Calculated properties

Ba2BiMgSe5 (Cmc21) was studied in r2SCAN+rVV10, where its DOS at the Fermi level (SOC included) equals 0.59 per eV per atom. Ca$_{8}$PdPt$_{2}$ (Cm) was studied in r²SCAN, where its DOS at the Fermi level (SOC included) equals 0.44 per eV per atom. Within r²SCAN, CoCuSn$_{4}$ (P4/mmm) is found to have a DOS at the Fermi level (SOC included) of 0.31 per eV per atom. Within r2SCAN+rVV10, Tl2MnSb2S6 (C2/m) is found to have a DOS at the Fermi level (SOC included) of 0.40 per eV per atom.